NbSnAsO6 (#149)
functional: DFT-HSE06
formation energy: -1.71 eV per atom

wurtsalt ZrZnN2
functional: r²SCAN+D3(BJ)-ATM
static dielectric constant: 35.1

RhYSi (#129)
functional: DFT-PBEsol
density: 6.654 g/cm³
mean distance to the nearest neighbour: 2.616 Å
lattice constant a: 4.019 Å
lattice constant c: 6.795 Å
mean distance from the Y site to its 14 nearest neighbours: 3.240 Å

ordered Ga0.25In0.75As (#10), at 1.5 GPa
functional: HSEsol
volume: 21.2 Å³ per atom

RbGaBr3 (C2/m)
functional: DFT (LDA)
hole mass (harmonic mean over directions): 1.865 m_e

A15 trichromium silicide
functional: rSCAN
density of states within about 0.2 eV of the Fermi level: 0.664 states/eV per atom

CaGe3S4 (Pm), +2.4% biaxial strain in the (010) plane, other dimensions held
functional: DFT-HSE06
calculated band gap: 1.22 eV

GaAl2K3Sb3H3 (#8)
functional: DFT-HSE06
remark: doubtful: it includes the strain energy of another functional's geometry
energy of mixing from KAlSbH and KGaSbH in the R3m structure: 0.922 meV/atom

ScCsSe2 (#166)
functional: GW (G₀W₀@r²SCAN)
calculated band gap: 2.79 eV

Ta2Te (#129)
functional: rVV10
density of states within about 0.2 eV of the Fermi level: 0.701 states/eV per atom

PbAl2HgCl4 (#12), on the lattice of HgIn2PbCl4
functional: r²SCAN+SOC
calculated band gap: 0.00 eV

MoRu3 (P63/mmc), on the lattice of MoCo3
functional: DFT-PBEsol
lowest optical phonon at the zone centre (negative if imaginary): 186.4 cm⁻¹

AlZn2SrSi (#44)
functional: DFT-PBEsol
volume: 19.0 Å³ per atom

GaAl3As3Sb (P3m1), +2.4% biaxial strain in the (0001) plane, other dimensions held
functional: PET-MAD-S 1.6 (machine-learned potential)
energy relative to the unstrained cell: 12.94 meV/atom
mean in-plane stress, positive in tension: 3.367 GPa

VZr2B4 (#71), -1.2% biaxial strain in the (001) plane
functional: PET-OMAD-S (machine-learned potential)
energy relative to the unstrained cell: 3.538 meV/atom
mean in-plane stress, positive in tension: -4.484 GPa

La3HF2Cl6 (#8)
functional: DD-r²SCANH
calculated band gap: 7.10 eV

ordered GeS0.25Se0.25Te0.5 (#160), at 4.5 GPa
functional: PET-MAD-S 1.6 (machine-learned potential)
volume: 22.5 Å³ per atom

Sr2Bi3 (Immm)
functional: DFT-PBEsol
elastic Debye temperature: 157.6 K

Ni3Co (#166)
functional: EAM (force field)
shear modulus (Hill average): 79.92 GPa
Young's modulus (Hill average): 208.8 GPa
elastic constant C11: 313.5 GPa
elastic constant C12: 125.5 GPa
elastic constant C13: 100.7 GPa
elastic constant C33: 335.4 GPa

Zn2BeCaO4 (#121)
functional: DFT-HSE06
calculated band gap: 3.92 eV

CoLaBN (#129)
functional: PET-OMAD-S (machine-learned potential)
lowest optical phonon at the zone centre (negative if imaginary): -38.16 cm⁻¹

Al2ZrSr2BaO9 (#164)
functional: DFT-HSE06
formation energy: -2.77 eV per atom

Fr2Na3Br2Cl3 (Cm)
functional: DFT-r2SCAN
mean distance from Br to its 2 nearest neighbours: 2.898 Å
mean distance from Cl to its 2 nearest neighbours: 2.812 Å

Zr4AsC2S (#187)
functional: DFT-PBEsol
formation energy: -1.29 eV per atom

PtMg (#123)
functional: DFT (LDA)
calculated band gap: 0.00 eV

Y3PdIn2 (P-3m1)
functional: DFT-PBEsol
elastic constant C33: 120.6 GPa
elastic constant C44: 21.60 GPa
Poisson's ratio (Hill average): 0.387
longitudinal speed of sound in a polycrystal: 3.772 km/s
transverse speed of sound in a polycrystal: 1.620 km/s
elastic Debye temperature: 188.7 K

TiAg2CdS4 (#82)
functional: DFT (LDA)
calculated smallest direct gap: 1.388 eV

ordered Ge0.5Sn0.5S2 (#82)
functional: DFT-r2SCAN
formation energy: -0.42 eV per atom

BiFrN2 (#227)
functional: LDA+SOC
formation energy: 0.91 eV per atom

HfNb3CN3 (P3m1), on the lattice of HfZr3CN3
functional: r²SCAN-L
density of states within about 0.2 eV of the Fermi level: 0.381 states/eV per atom

NiBa2Ge (#160), on the lattice of Ba2PdGe
functional: optB86b-vdW
density of states within about 0.2 eV of the Fermi level: 0.912 states/eV per atom
mean Fermi velocity: 2.334 10⁵ m/s

ordered Cd0.75Zn0.25Se0.25Te0.75 (#160), -2.25% biaxial strain in the (10-10) plane, other dimensions held
functional: r²SCAN+D3(BJ)-ATM
energy relative to the unstrained cell: 11.20 meV/atom
mean in-plane stress, positive in tension: -2.654 GPa